Calculated properties

We ran AM05 on a neutral Sn vacancy (site 1 of 3) in Sr2CaZn3Sn4 [P-4m2] (30-atom cell, from the pure elements) (remark: doubtful: it includes the strain energy of another functional's geometry) and found that its formation energy is 1.2 eV.